First-principles data

4H-SiC (space group P63mc), B on C's site next to S on C's site, 4H polytype, charge 0, spin 1/2, on the hexagonal site of C and the quasi-cubic site of C, about C1 symmetry, nucleus: Si with 4 C at 1.88 to 1.89 Å, 2.72 Å from the atom with the most spin by HSE06 (remark: probably depends on the cell's size) => Voronoi atomic spin population ρ 0.057 electrons, s-projected spin magnetization within the atom's PAW sphere 0.003 electrons, site-projected net spin of p character (PAW sphere) 0.005 electrons, d-orbital spin population in the atom's PAW sphere 0.011 electrons
polar orthorhombic hafnium(IV) oxide (space group No. 29), Ta substitutional on Hf (TaHf), charge -2, spin 1/2, about C1 symmetry, nucleus: Hf with 7 O at 2.04 to 2.24 Å, 3.38 Å from the atom with the most spin by PBEsol on HSE06 geometries (remark: this charge is never the stable one; the electron may be partly the host's own) => Voronoi atomic spin population ρ 0.013 electrons
elemental silicon (Si), Cr-In pair (Cr_{i}–In_{Si}), charge 0, spin 5/2, about C3v symmetry, nucleus: In with 4 Si at 2.45 to 2.60 Å and 1 Cr at 2.64 Å, part of the defect, 2.64 Å from the atom with the most spin by HSE06 => Voronoi atomic spin population ρ 0.051 electrons, s-projected spin magnetization within the atom's PAW sphere -0.003 electrons, site-projected net spin of p character (PAW sphere) 0.032 electrons, d-orbital spin population in the atom's PAW sphere 0.011 electrons